Calculations on tetragonal Cu2RuZr3 (P4/mmm, #123) with r2SCAN yield a states at the Fermi level of 0.61 per eV per atom.
Calculations on monoclinic IrPb2F8 (C2/m, #12) with r2SCAN yield an electrons per atom (filled shells, Pb 6s) of 1.9, a band centre from the valence band top (filled shells, Pb 6s) of -5.61 eV, an electrons per atom (filled shells, Pb 6p) of 0.6, a band centre from the valence band top (filled shells, Pb 6p) of -4.70 eV, an electrons per atom (filled shells, Ir 5d) of 6.4 and a band centre from the valence band top (filled shells, Ir 5d) of -3.32 eV.